Simulation summary

| Crystal | Symmetry | System | Functional | Remark | Result | expt. |
|---|---|---|---|---|---|---|
| NpO₂F₂ | R-3m, rhombohedral | - | rVV10 | - | a-axis lattice constant 4.235 Å; cell length c 14.88 Å; density 6.620 g/cc; average nearest-neighbour interatomic distance 2.043 Å; average layer-to-layer distance 4.958 Å | a = 4.178, c = 15.8 Å (UO2F2 type), density = 6.4 g/cm³ (hexagonal) |
| ZrIr₂Ni intermetallic | P4/mmm, tetragonal | Fe_Ni defect, substituted fraction x = 1/8 | r²SCAN | doubtful | a-axis lattice constant 3.945 Å; cell length c 3.801 Å; average bond length at the dopant site (12 nearest neighbors) 2.766 Å; lattice volume change on a per-atom basis 0.526 % | - |
| sodium lithium telluride (NaLiTe) | P-62m, hexagonal | Bi_Te defect (next to 6 Li and 3 Na), doped with 16.7% bismuth | r²SCAN | - | a-axis lattice constant 7.455 Å; cell length c 4.639 Å; average bond length at the dopant site (9 nearest neighbors) 3.091 Å; lattice volume change on a per-atom basis 0.901 % | - |
| Zn₂PBr | I-42d, tetragonal | Si_P defect, substituted fraction x = 1/10 | r²SCAN | - | a-axis lattice constant 5.706 Å; cell length c 11.60 Å; average bond length at the dopant site (4 nearest neighbors) 2.343 Å; lattice volume change on a per-atom basis 0.736 % | - |
| BaCF | C2/m, monoclinic | - | r²SCAN | - | a-axis lattice constant 7.712 Å; b 4.383 Å; cell length c 7.663 Å | - |
| BaScB2O6 | R-3 | - | r²SCAN | - | a-axis lattice constant 5.182 Å; cell length c 16.85 Å | - |
| CsRbAuP | P21/m | - | r²SCAN | - | a-axis lattice constant 6.379 Å; b 6.580 Å; cell length c 6.740 Å | - |
| ScPt₂Zn₃ intermetallic | P6/mmm, hexagonal | Hf_Sc defect, substituted fraction x = 1/6 | r²SCAN | - | a-axis lattice constant 5.093 Å; cell length c 4.289 Å; average bond length at the dopant site (6 nearest neighbors) 2.924 Å; lattice volume change on a per-atom basis -0.301 % | - |
| palladium selenide (Pd₃Se₂) | R3, rhombohedral | - | r²SCAN | - | a-axis lattice constant 6.462 Å; cell length c 7.834 Å | - |
| Pd4Cu | I4/mmm | - | r²SCAN | - | a-axis lattice constant 2.735 Å; cell length c 19.07 Å; density 11.39 g/cc; average nearest-neighbour interatomic distance 2.662 Å; closest atom–atom distance 2.613 Å | - |
| CaGa₂Sn intermetallic | Pnma, orthorhombic | Ge_Sn defect, substituted fraction x = 1/8 | r²SCAN | - | a-axis lattice constant 7.258 Å; b 4.569 Å; cell length c 11.26 Å; average bond length at the dopant site (5 nearest neighbors) 2.685 Å; lattice volume change on a per-atom basis -1.233 % | - |
| magnesium cadmium zinc sulfide (Mg₃CdZn₄S₈) | Cm, monoclinic | Sb_Mg defect (site 2 of 3), substituted fraction x = 1/6 | r²SCAN | - | a-axis lattice constant 26.94 Å; b 3.915 Å; cell length c 6.828 Å; average bond length at the dopant site (4 nearest neighbors) 2.746 Å; lattice volume change on a per-atom basis 1.918 % | - |
| sodium lithium zinc oxide (NaLiZnO₂) | P3m1, trigonal | K_Na defect, substituted fraction x = 1/9 | r²SCAN | - | a-axis lattice constant 3.282 Å; cell length c 5.874 Å; average bond length at the dopant site (9 nearest neighbors) 2.619 Å; lattice volume change on a per-atom basis 2.422 % | - |
| Ca₃NiGa₃ intermetallic | P-1, triclinic | Sc_Ca defect (next to 6 Ga and 2 Ni), substituted fraction x = 1/12 | r²SCAN | - | a-axis lattice constant 4.118 Å; b 5.894 Å; cell length c 14.00 Å; average bond length at the dopant site (8 nearest neighbors) 2.987 Å; lattice volume change on a per-atom basis -2.052 % | - |
| NaLiPo | P4/nmm, tetragonal | - | r²SCAN | - | a-axis lattice constant 4.641 Å; cell length c 7.543 Å | - |
| L21 Co₂FeSi | - | Pb_Si defect, substituted fraction x = 1/8 | r²SCAN | - | a-axis lattice constant 5.665 Å; average bond length at the dopant site (8 nearest neighbors) 2.567 Å; lattice volume change on a per-atom basis 3.542 % | - |
| MgZn4S4Te | R3m | Sb substituting for S (site 3 of 4), 1 in 16 | r²SCAN | - | a-axis lattice constant 3.966 Å; cell length c 49.10 Å; average bond length at the dopant site (4 nearest neighbors) 2.534 Å; lattice volume change on a per-atom basis 1.800 % | - |
| barium tungsten oxide (Ba₃W₂O₉) | R-3c, rhombohedral | Gd_W defect, substituted fraction x = 1/4 | PBEsol | - | a-axis lattice constant 10.46 Å; cell length c 13.26 Å; average bond length at the dopant site (3 nearest neighbors) 2.208 Å; lattice volume change on a per-atom basis 3.090 % | - |
| Hf3MoC4 | P-1 | N substituting for C (next to 5 Hf and 1 Mo), 1 in 16 | r²SCAN | - | a-axis lattice constant 3.217 Å; b 5.575 Å; cell length c 5.583 Å; average bond length at the dopant site (6 nearest neighbors) 2.306 Å; lattice volume change on a per-atom basis -0.221 % | - |
| CaAgAl₆ intermetallic | P4/mmm, tetragonal | Pb_Al defect (4-fold site), substituted fraction x = 1/24 | r²SCAN | - | a-axis lattice constant 4.331 Å; cell length c 8.699 Å; average bond length at the dopant site (4 nearest neighbors) 2.789 Å; lattice volume change on a per-atom basis 2.512 % | - |
| Hg₇Se₃Te₄ | Cm, monoclinic | Ag_Hg defect (site 6 of 7), substituted fraction x = 1/21 | r²SCAN | - | a-axis lattice constant 7.824 Å; b 4.516 Å; cell length c 26.00 Å; average bond length at the dopant site (4 nearest neighbors) 2.704 Å; lattice volume change on a per-atom basis -0.751 % | - |
| Hg2CuTi-type Mn₂CoGe | - | Zn_Co defect, substituted fraction x = 1/8 | PBEsol | doubtful | a-axis lattice constant 5.672 Å; average bond length at the dopant site (8 nearest neighbors) 2.500 Å; lattice volume change on a per-atom basis 1.296 % | - |
| lanthanum yttrium sulfide (La₃Y₅S₈) | R-3m, rhombohedral | Te_S defect (next to 2 La and 4 Y), substituted fraction x = 1/16 | r²SCAN | - | a-axis lattice constant 8.036 Å; cell length c 19.95 Å; average bond length at the dopant site (6 nearest neighbors) 3.070 Å; lattice volume change on a per-atom basis 2.408 % | - |
| gallium aluminum arsenide (GaAlAs₂) | P1, triclinic | - | PBEsol | - | a-axis lattice constant 4.024 Å; b 6.964 Å; cell length c 10.63 Å | - |